{"compound": "PbMgYTaO₆", "space_group": "F-43m", "method": "rMS-RPBEl", "remark": "doubtful", "mh* (harmonic average over directions) [m_e]": 1.346}